Computed values

A two-dimensional crystal of Pb₂SeTe (on the lattice of Sn2SeTe) was studied in DFT-LDA, where its effective mass of electrons equals 0.13 m₀.